Computed values

Calculations on the Au_2 cluster on α-cristobalite SiO2(101) (2.4 OSiMe3/nm², 2.4 OH/nm²) (unreacted on the surface) with HSE06+D3(BJ)//r2SCAN+rVV10 (remark: the same calculation in r2SCAN+rVV10 missed its lab check; may include a change of the surface itself; an atom lies within the surface) yield a total energy difference, heaped or upright configuration minus flat-lying configuration of 0.29 eV.
With r2SCAN+rVV10, we obtain for a 2-atom Mg cluster on Si(111), with one CH3 on each top Si atom (unreacted with the surface) (remark: this method missed its lab check) a total energy difference, heaped or upright configuration minus flat-lying configuration of 0.12 eV.
With HSE06+D3(BJ)//r2SCAN+rVV10, we obtain for a 6-atom In cluster on monolayer 1T-SnS2 (unreacted with the surface) (remark: the same calculation in r2SCAN+rVV10 missed its lab check; a larger cell may hold a lower, longer shape; rests on an intact structure that is metastable against reacting with the surface) a total energy difference, heaped or upright configuration minus flat-lying configuration of 0.68 eV.
Calculations on a 5-atom niobium cluster supported on monolayer HfS2 in the 1T phase (unreacted on the surface) with r2SCAN+rVV10 (remark: this method missed its lab check) yield a total energy difference, heaped or upright configuration minus flat-lying configuration of -0.74 eV.
Calculations on Zn_4 on clean Ta-terminated θ-TaN(0001) (unreacted on the surface) with PBEsol (remark: the same calculation in r2SCAN+rVV10 missed its lab check; a larger cell may hold a lower, longer shape; the heaped form may be barely stable, or a saddle) yield a total energy difference, heaped or upright configuration minus flat-lying configuration of 1.21 eV.
With HSE06+D3(BJ)//r2SCAN+rVV10, we obtain for In_6 adsorbed on pristine rutile TiO2(110) (unreacted on the surface) (remark: the same calculation in r2SCAN+rVV10 missed its lab check; a larger cell may hold a lower, longer shape; the program warned about an electronic state; depends on the slab's thickness; the flat form isn't level) a total energy difference, heaped or upright configuration minus flat-lying configuration of 0.17 eV.
Calculations on 4-atom Fe nanocluster on ML h-BN (unreacted on the surface) with PBEsol (remark: the same calculation in r2SCAN+rVV10 missed its lab check; the flat form isn't level) yield a total energy difference, heaped or upright configuration minus flat-lying configuration of -0.02 eV.
With RPBE, we obtain for a 6-atom Nb cluster on Pt(111) (unreacted with the surface) (remark: the same calculation in r2SCAN+rVV10 missed its lab check) a total energy difference, heaped or upright configuration minus flat-lying configuration of 0.44 eV.
Calculations on a cluster of 5 gold atoms on hydroxylated monoclinic HfO2(-111) with 2.3 terminal OH per nm² and 2.3 bridging OH per nm² (unreacted on the surface) with rev-vdW-DF2 (remark: the same calculation in r2SCAN+rVV10 missed its lab check) yield a total energy difference, heaped or upright configuration minus flat-lying configuration of 0.06 eV.
With RPBE, we obtain for an adsorbed iron cluster of 4 atoms on clean NiAl(110) (unreacted on the surface) (remark: the same calculation in r2SCAN+rVV10 missed its lab check) a total energy difference, heaped or upright configuration minus flat-lying configuration of 0.33 eV.
With r2SCAN+rVV10, we obtain for an adsorbed manganese cluster of 5 atoms on clean GaAs(110) (unreacted on the surface) (remark: this method missed its lab check; a larger cell may hold a lower, longer shape; the flat form isn't level) a total energy difference, heaped or upright configuration minus flat-lying configuration of 0.71 eV.
With r2SCAN+rVV10, we obtain for a 5-atom Fe cluster on Co(0001) (unreacted with the surface) (remark: this method missed its lab check) a total energy difference, heaped or upright configuration minus flat-lying configuration of 0.98 eV.
Calculations on a 4-atom Ni cluster on bare CoSi2(111), ending in a Si-Co-Si trilayer (unreacted with the surface) with r2SCAN+rVV10 (remark: this method missed its lab check; the flat form isn't level) yield a total energy difference, heaped or upright configuration minus flat-lying configuration of 4.91 eV.
With r2SCAN+rVV10, we obtain for 5-atom rhenium cluster on the (110) surface of tantalum (unreacted on the surface) (remark: this method missed its lab check) a total energy difference, heaped or upright configuration minus flat-lying configuration of 2.21 eV.
With rev-vdW-DF2, we obtain for Ir_3/m-WO3(001) (clean surface) (unreacted on the surface) (remark: the same calculation in r2SCAN+rVV10 missed its lab check) a total energy difference, heaped or upright configuration minus flat-lying configuration of 0.52 eV.
Calculations on a 5-atom Mg cluster on monolayer MoSe2 (unreacted with the surface) with PBEsol (remark: the same calculation in r2SCAN+rVV10 missed its lab check) yield a total energy difference, heaped or upright configuration minus flat-lying configuration of 0.50 eV.
With rev-vdW-DF2, we obtain for an adsorbed nickel cluster of 4 atoms on clean GaN(10-10) (unreacted on the surface) (remark: the same calculation in r2SCAN+rVV10 missed its lab check) a total energy difference, heaped or upright configuration minus flat-lying configuration of 0.38 eV.
Calculations on Nb_6/β-Si3N4(10-10), NH2 density 4.5 nm⁻², NH density 4.5 nm⁻² (unreacted on the surface) with HSE06+D3(BJ)//r2SCAN+rVV10 (remark: the same calculation in r2SCAN+rVV10 missed its lab check; may include a change of the surface itself; rests on an intact structure that is metastable against reacting with the surface; the flat form isn't level) yield a total energy difference, heaped or upright configuration minus flat-lying configuration of -1.97 eV.
Calculations on an adsorbed manganese cluster of 4 atoms on clean ZrN(100) (unreacted on the surface) with PBEsol (remark: the same calculation in r2SCAN+rVV10 missed its lab check) yield a total energy difference, heaped or upright configuration minus flat-lying configuration of 0.17 eV.
With PBEsol, we obtain for an adsorbed indium cluster of 4 atoms on clean TaC(100) (unreacted on the surface) (remark: the same calculation in r2SCAN+rVV10 missed its lab check) a total energy difference, heaped or upright configuration minus flat-lying configuration of 1.16 eV.
With RPBE, we obtain for Mg_2 on clean tetragonal W2N(001) (β-Mo2N structure) (unreacted on the surface) (remark: the same calculation in r2SCAN+rVV10 missed its lab check; the heaped form may be barely stable, or a saddle; the surface is metastable, as it has a lower form) a total energy difference, heaped or upright configuration minus flat-lying configuration of 1.53 eV.
With RPBE, we obtain for an adsorbed gold cluster of 2 atoms on clean RuAl(110) (unreacted on the surface) (remark: the same calculation in r2SCAN+rVV10 missed its lab check) a total energy difference, heaped or upright configuration minus flat-lying configuration of 1.14 eV.
With rev-vdW-DF2, we obtain for a 6-atom molybdenum nucleus on the clean α-MoO3(010) surface (unreacted on the surface) (remark: the same calculation in r2SCAN+rVV10 missed its lab check; an atom lies within the surface; a larger cell may hold a lower, longer shape) a total energy difference, heaped or upright configuration minus flat-lying configuration of -0.36 eV.
With PBEsol, we obtain for 5-atom magnesium cluster on the (111) surface of silver (unreacted on the surface) (remark: the same calculation in r2SCAN+rVV10 missed its lab check) a total energy difference, heaped or upright configuration minus flat-lying configuration of 0.44 eV.